DFT results

Within r2SCAN meta-GGA, VAu3Al (space group P-1) is found to have an absolute local spin moment on V including SOC of 2.04 Bohr magnetons.
Within r2SCAN shifted to the HSE06 gap, BaGaB4O8(OH)·H2O (space group P-1) is found to have a refractive index n for 589 nm light polarised at 41° to the c axis of 1.58, a refractive index for 589 nm light polarised at an angle of 23° to the a-axis of 1.60 and a n (λ = 589 nm, E at 35° to b) of 1.65.
Within r2SCAN meta-GGA, Cu3 Hf3 Ni2 (space group P-62m) is found to have a Hf 5d partial density of states at the Fermi level per eV per Hf atom of 0.86, a Ni 3d partial density of states at the Fermi level per eV per Ni atom of 0.24 and a Cu 3d partial density of states at the Fermi level per eV per Cu atom of 0.10.
Within r2SCAN meta-GGA, Li2 O16 S5 (space group C2/c) is found to have a mean Li Bader volume of 3.3 Å3, a mean S Bader volume of 4.1 Å3 and a mean O Bader volume of 16.7 Å3.
Within r2SCAN meta-GGA, Cs1 Rh5 S8 (space group C2/m) is found to have an effective hole mass along a direction 14° from the a axis of 0.87 m0, a hole eff. mass (b direction) of 4.8 m0 and a hole eff. mass (14° from ab-plane normal) of 6.8 m0.
Within r2SCAN meta-GGA, Ca2 Li2 O7 Si2 (space group P6122) is found to have a mean Li Bader volume of 3.1 Å3, a mean Ca Bader volume of 12.1 Å3, a mean Si Bader volume of 2.8 Å3 and a mean O Bader volume of 16.9 Å3.
La3AsSe6 (space group Cmc21) was studied in r2SCAN+rVV10, where its energy separation between the two highest valence bands equals 0.22 eV.
Within HSE06 hybrid DFT, Cs1 F8 Lu2 (space group Cmmm) is found to have a calculated minimum direct energy gap of 3.57 eV.
Co2 Hf1 Sc2 (space group C2/c) was studied in r2SCAN meta-GGA, where its imaginary part of the interband dielectric function at 3 eV equals 16 and its imaginary part of the interband dielectric function at 5 eV equals 7.9.
F8 Li6 Ni1 (space group Fm-3m) was studied in HSE06 hybrid DFT, where its calculated minimum direct energy gap equals 6.71 eV.
Br2 Cd1 O2 Pb2 (space group C2/m) was studied in r2SCAN+rVV10 shifted to the HSE06 gap, where its direct absorption onset at α = 1 μm⁻¹ equals 3.36 eV, its calculated blueshift of the absorption onset from the bandgap equals 0.27 eV, its direct absorption onset at α = 10 μm⁻¹ equals 4.25 eV, its absorption coefficient at 589 nm from direct transitions equals 0.00 per μm and its ideal solar cell efficiency for a 0.5 μm thick absorber with direct absorption only equals 1.5 %.
Within r2SCAN meta-GGA, Hf1 V4 W1 (space group F-43m) is found to have a density of 10.4 g/cm3.